First-principles data

Within SevenNet-l3i5 (machine-learned potential), Co3Ni5 in P2/m is found to have a formation energy per atom of -0.02 eV/atom.

Lutetium at the scandium position in intermetallic ScTi3 in P6_3/mmc (sublattice concentration 1/6) was studied in r²SCAN, where its ΔE_sub equals 0.26 eV.

The (11-20) face of niobium gold aluminum carbide (Nb4AuAlC2) in P-6m2 (6.2 Å thick film) was studied in r²SCAN (remark: doubtful: the cells may differ in a second way, such as a distortion that only some of them made, so their differences needn't come from the stated change), where its work function Φ equals 3.56 eV.

Within vdW-DF-cx, a neutral calcium-on-strontium antisite in strontium calcium iridium silicide (SrCaIr2Si2) in P4mm (vs. pure elements, 24 atoms/cell) (remark: doubtful: it includes the strain energy of another functional's geometry) is found to have a formation energy E_f of 0.01 eV.

Within HISS, intermetallic FeCo3 in Pm-3m is found to have a N(E) within ~0.4 eV of E_F of 0.406 states/eV per atom, a spin polarization near E_F of -51.98 % and a max. atomic spin moment m_s of 3.595 μ_B.

A neutral oxygen-site vacancy (site 2 of 8) in magnesium zinc oxide (Mg7ZnO8) in Cm (vs. pure elements, 32 atoms/cell) was studied in BEEF-vdW, where its formation energy E_f equals 5.57 eV.

Silicon at the nitrogen position (3-fold site) in strontium nitride (SrN6) in Fddd (sublattice concentration 1/36) was studied in PBEsol, where its ΔE_sub equals 2.85 eV.

copper molybdenum oxide (CuMoO4) in C2/c was studied in MS0, where its total magnetic moment per atom equals 0.17 μ_B/atom.

Within r²SCAN, Ga substituting for Si (6-fold site) in Ti2MoC2Si in P3m1 (1 in 8) (remark: doubtful: the cells may differ in a second way, such as a distortion that only some of them made, so their differences needn't come from the stated change) is found to have a ΔE_sub of -0.14 eV.

Within r²SCAN, bromine at the selenium position in InCu2BSe4 in I-4 (sublattice concentration 1/20) is found to have a lattice parameter a of 5.531 Å, a unit-cell edge length c of 10.93 Å, an average distance from the dopant atom to the nearest neighboring atom of 2.539 Å and a volume change per atom of 1.508 %.

Within SG4, BiY2PS2 in P-4m2 is found to have a V/N of 21.3 Å^3/atom.

Within r²SCAN, titanium at the chromium position in intermetallic CrGa4 in R-3m (sublattice concentration 1/5) is found to have a ΔE_sub of 0.79 eV.

A neutral Al vacancy (site 2 of 3) in Ti2CuAl3 in P3m1 (24-atom cell) was studied in OFR2, where its N(E) within ~0.4 eV of E_F equals 0.686 states/eV per atom.

Within r2SCAN+SOC, intermetallic MgZr2Pt in P4mm is found to have a N(E) within ~0.4 eV of E_F of 0.512 states/eV per atom.

Within HISS, a neutral carbon-site vacancy in titanium chromium aluminum carbide (TiCrAlC) in P-6m2 (supercell of 32 atoms) is found to have a N(E) within ~0.4 eV of E_F of 0.230 states/eV per atom, a spin polarization near E_F of -15.73 %, a total spin magnetic moment of the cell of 17.77 μ_B and a max. atomic spin moment m_s of 2.737 μ_B.

Within WC, the (110) face of intermetallic LaAgInGa in F-43m (10.0 Å thick film) (remark: doubtful: it includes the strain energy of another functional's geometry) is found to have an E_surf of 0.91 J m-2.